DFT results

Crystal  Space group  Case  Theory  Surface formation energy [J/m^2]
Na2LiSn (10-10) surface  P63/mmc, hexagonal  film 8.7 angstroms in thickness  PBE  0.5